{"compound": "AuGa₃", "space_group": "#223", "system": "at a pressure of 2.5 GPa", "method": "r2SCAN", "volume per atom [Å³/atom]": 17.1}
{"compound": "NaZnHCl2", "space_group": "Pmmm", "system": "at 5 GPa", "method": "PBE", "volume per atom [Å³/atom]": 15.9}